Task: estimate the DFT-LDA result for rock salt AlN with C on 2.08% of the anion sites and O on 2.08% of the anion sites (stress-free, Al48CN46O cell) (remark: not checked against measurements).
Answer: a lattice parameter 4.016 Å